{"formula": "YInGa2N4", "sg": "Cm", "xc": "PBE", "mean electron effective mass [m_e]": 0.10}
{"formula": "InGa₄AlN₆", "sg": "Cm, no. 8", "xc": "revPBE", "mean electron effective mass [m_e]": 0.17}
{"formula": "InSbSe3", "case": "sheet, on the lattice of BiSbSe3", "xc": "PBE", "mean electron effective mass [m_e]": 0.15}
{"formula": "ScPb₂SbO₆", "sg": "Imm2, no. 44", "case": "(100) biaxial strain, ε = -0.8%", "xc": "AM05", "mean electron effective mass [m_e]": 0.36}
{"formula": "Hf₃SnO₈", "sg": "Pmm2, no. 25", "xc": "PBEsol", "mean electron effective mass [m_e]": 0.43}
{"formula": "Se", "sg": "P3121", "case": "+3% biaxial strain in the (0001) plane, other dimensions held", "xc": "PBE+D3(BJ)", "mean electron effective mass [m_e]": 0.14}
{"formula": "HfPtSi", "sg": "F4̄3m, no. 216", "xc": "TASK", "mean electron effective mass [m_e]": 1.01}
{"formula": "AgReS₄", "sg": "I4₁/amd, no. 141", "xc": "PBEsol", "remark": "doubtful", "mean electron effective mass [m_e]": 1.96}
{"formula": "ZrPtS₄", "sg": "P2/m, no. 10", "case": "(100) biaxial strain, ε = +0.75%", "xc": "r2SCAN+D3(BJ)", "mean electron effective mass [m_e]": 0.46}
{"formula": "Sr₂TiZrO₆", "sg": "P4/mmm, no. 123", "xc": "PBE", "remark": "doubtful", "mean electron effective mass [m_e]": 0.69}
{"formula": "LiBiO3", "sg": "R-3c", "xc": "mBJ", "mean electron effective mass [m_e]": 0.74}
{"formula": "ordered Mg₀.₅Zn₀.₅O", "sg": "R3̄m, no. 166", "case": "shear strain of +3.6% between the [112̄0] and [11̄00] directions", "xc": "PBE", "mean electron effective mass [m_e]": 0.27}
{"formula": "ordered GaSe₀.₅S₀.₅", "sg": "P6₃mc, no. 186", "case": "ε = +2% along [11̄00], all other strain components zero", "xc": "PBEsol+D3", "remark": "doubtful", "mean electron effective mass [m_e]": 0.14}
{"formula": "ordered In₀.₅Ga₁.₅O₃", "sg": "Cm, no. 8", "case": "under biaxial strain of +4.5% in the (001) plane, other dimensions fixed", "xc": "PBE", "mean electron effective mass [m_e]": 0.17}
{"formula": "Al₃AsSb₂", "sg": "I4̄m2, no. 119", "xc": "PBE", "mean electron effective mass [m_e]": 0.13}
{"formula": "tungsten diselenide (WSe₂)", "case": "2D form", "xc": "GFN1-xTB (tight binding)", "mean electron effective mass [m_e]": 0.47}
{"formula": "ordered Sn₀.₅Si₀.₅O₂", "sg": "I4̄, no. 82", "xc": "r²SCAN", "mean electron effective mass [m_e]": 0.58}
{"formula": "Sb2Se3", "sg": "Pnma", "case": "+3% uniaxial strain along [010]", "observed": "unstrained Sb2Se3 (Pnma): electron mass 2.2 m_e", "xc": "PBE+D3(BJ)", "remark": "doubtful", "mean electron effective mass [m_e]": 0.26}
{"formula": "Mo₄S₃Se₃Te₂", "sg": "P3m1, no. 156", "xc": "PBE", "remark": "doubtful: the gap is so narrow that the bands may be inverted", "mean electron effective mass [m_e]": 0.78}
{"formula": "Ge2SSe3", "sg": "C2", "xc": "PBEsol", "mean electron effective mass [m_e]": 0.54}
{"formula": "In2GeSiO7", "sg": "Cm", "xc": "PBEsol", "mean electron effective mass [m_e]": 0.29}
{"formula": "ScBiO₃", "sg": "R32, no. 155", "xc": "r²SCAN", "mean electron effective mass [m_e]": 2.84}
{"formula": "ordered NaBr₀.₇₅Cl₀.₂₅", "sg": "Pm3̄m, no. 221", "case": "(001) biaxial strain, ε = -1%", "xc": "SCAN", "mean electron effective mass [m_e]": 0.34}
{"formula": "phosphorus pentafluoride (PF₅)", "sg": "P6₃/mmc, no. 194", "case": "cell parameters taken from AsF₅", "xc": "rev-vdW-DF2", "mean electron effective mass [m_e]": 0.74}